Computed values

formula, symmetry, functional, result
Rb2CuCl4·2H2O, P4_2/mnm, r²SCAN+U, ⟨q_Bader⟩(Rb) 0.87 e; ⟨q_Bader⟩(Cu) 1.18 e; ⟨q_Bader⟩(O) -1.24 e; ⟨q_Bader⟩(H) 0.62 e; ⟨q_Bader⟩(Cl) -0.73 e
Heusler HoPd2Sn, -, DFT (r2SCAN), ⟨q_Bader⟩(Ho) 1.63 e; ⟨q_Bader⟩(Pd) -0.84 e; ⟨q_Bader⟩(Sn) 0.05 e
CsNbBr6, C2/c, r²SCAN+rVV10, ⟨q_Bader⟩(Cs) 0.86 e; ⟨q_Bader⟩(Nb) 2.18 e; ⟨q_Bader⟩(Br) -0.51 e
ScNbAl4, F-43m, DFT (r2SCAN), ⟨q_Bader⟩(Sc) 1.42 e; ⟨q_Bader⟩(Nb) 0.07 e; ⟨q_Bader⟩(Al) -0.37 e
Ca3YAs3, P2_13, DFT (r2SCAN), ⟨q_Bader⟩(Ca) 1.39 e; ⟨q_Bader⟩(Y) 1.76 e; ⟨q_Bader⟩(As) -1.98 e
C5H4CdN10, P-1, r²SCAN+rVV10, ⟨q_Bader⟩(Cd) 1.31 e; ⟨q_Bader⟩(C) 0.75 e; ⟨q_Bader⟩(N) -0.56 e; ⟨q_Bader⟩(H) 0.15 e
VO(PO4), C2/c, DFT (r2SCAN), ⟨q_Bader⟩(V) 2.46 e; ⟨q_Bader⟩(P) 3.90 e; ⟨q_Bader⟩(O) -1.27 e
CuV5O12, C2, r²SCAN+U, ⟨q_Bader⟩(Cu) 1.08 e; ⟨q_Bader⟩(V) 2.25 e; ⟨q_Bader⟩(O) -1.03 e